According to r2SCAN+rVV10, an O atom (in C5CrO5; bonded to Cr, and to 2 Al and Ni of the surface) of reacted Cr(CO)6 (split into C5CrO5 (on Al and Ni) and CO (on Ni)) on bare NiAl(110) surface (coverage 1.08 × 10¹⁴ cm⁻²) (remark: other products may be lower) has an oxygen–chromium bond length of 2.22 Å, a shortest O–Al_surf bond distance of 1.81 Å, a length of the longest bond from oxygen to surface aluminum of 1.83 Å, an adsorbate–substrate bond distance d(O–Ni) of 2.04 Å and a height h above the top non-H atom of the adsorbate-free slab of 1.0 Å.